Calculated properties

With DFT-HSE06, we obtain for orthorhombic Sr2Cr2F10·H2O [Cmce] a calculated least direct gap of 5.23 eV.
Calculations on orthorhombic CsNiScF6 [Imma] with r²SCAN+U yield a formation energy of -3.39 eV/atom.
Calculations on Ni3Co2Sb(PO4)6 [P1] with r²SCAN+U yield a sizes of spin moments (with spin-orbit coupling, Co) of 2.64 μB and a net spin moment (with spin-orbit coupling) of 1.00 μB per formula unit.
Calculations on tetragonal Sn3AsP2 [I4/mmm] with DFT-r2SCAN yield a permittivity at 633 nm (ε1) of 7.4 and a permittivity at 633 nm (ε2) of 47.
Calculations on monoclinic Y5O4(TeO3)2Br3 [C2/m] with DFT-HSE06 yield a calculated least direct gap of 4.59 eV, a calculated band gap with spin-orbit coupling of 4.46 eV and a calculated least direct gap with spin-orbit coupling of 4.52 eV.
Calculations on Fe4CoGa2 [R-3m] with DFT-r2SCAN yield a magnetisation of 1.57 T and a spin polarisation at Fermi level of -43 %.
Calculations on MgIr6P4 [P-6m2] with DFT-r2SCAN yield a calculated band gap of 0.00 eV.
Calculations on tetragonal FeIr3Al4 [P4/mmm] with DFT-r2SCAN yield a reflectance (450 nm) of 41 %, a reflectance (550 nm) of 45 %, a reflectance (633 nm) of 46 % and a reflectance (650 nm) of 47 %.
With DFT-r2SCAN, we obtain for BaHfOS2 [P4/mmm] an electron density of states mass of 0.47 m_e, an effective density of conduction states at 300 K of 8e+18 per cm³, a distance to the next conduction band of 1.29 eV, a hole mass of 1.2 m_e, a hole density of states mass of 1.8 m_e and an effective density of valence states at 300 K of 6.1e+19 per cm³.
With r²SCAN+U, we obtain for orthorhombic RbFePaO4 [Imma] an energy above hull of 229 meV/atom, a density of 6.21 g/cm³ and a formation energy with spin-orbit coupling of -2.657 eV/atom.
With DFT-r2SCAN, we obtain for monoclinic Zn3Al7 [C2/m] a shear modulus of 33.1 GPa, a Young's modulus of 88.4 GPa, a Poisson ratio of 0.34, a density of 4.09 g/cm³, a hydrostatic bulk modulus of 89.6 GPa and a universal anisotropy index of 0.02.
Calculations on orthorhombic PdAg2Al6 [Immm] with DFT-r2SCAN yield a width of hyperbolic range of 0.00 eV and a mean interband ε2 from 800 to 2500 nm of 9.9.